Computed values

Formula & Symmetry & Method & Elastic stiffness coefficient c$_{33}$ [GPa] & Elastic stiffness coefficient c$_{44}$ [GPa] & ν$_{VRH}$ & v$_L$ (polycrystal) [km/s] & Transverse wave speed c$_T$ in a polycrystalline solid [km/s] & Θ$_D$ (elastic) [K] \\
\hline
IrPdO2 & R-3m & HSE06 & 428.0 & 44.98 & 0.363 & 5.218 & 2.420 & 350.3 \\